| formula | system | functional | remark | mean length of the stretching bonds [Å] | Cartesian force constant between the bond's two atoms (along the bond) [eV/Å²] | share of the named motion in the band [%] |
|---|---|---|---|---|---|---|
| Q³ α-cristobalite SiO2(101) surface (4.9 SiOH nm⁻²) | band of the Si-O stretch of OH bonded to Si (the lower in wavenumber of 2 such; one mode per cell) at the reacting site after the step O-H* + Hf(MeCp)2Me(OMe) → O-Hf(MeCp)2(OMe)* + CH4, slab model with a cell area of 1.6 nm² | r²SCAN+rVV10 | the product may have lower forms | 1.621 | 27.1 | 79 |